HSE06-D3(BJ)//r²SCAN+rVV10 predicts that the ligand transfer O* + PF5 → O-PF4* + F*, which hands F to a top Si atom (originally bonded to 4 O) on amorphous SiO2 with 1.4 free OH per nm² (1.45 nm² cell) (remark: not checked against measurements; one patch of a glass that a learned potential made; other bonds change too; the site is in a strained three-membered ring; the surface is metastable, as it has a lower form) has a reverse barrier of 2.03 eV.

r²SCAN+rVV10 predicts that the etch step (*Si)SnF3 → *SiF + SnF2(g) (SnF2 leaving; once the site has reacted with 2 F2; Sn in place of the reacting Si atom) on Si(100)-(2×1), with one F on each dimer atom (1.18 nm² cell) (remark: this method missed its lab check on barriers; may include the relief of strain in an etched pit) has a reverse energy barrier ΔE‡ relative to an intermediate of 1.74 eV.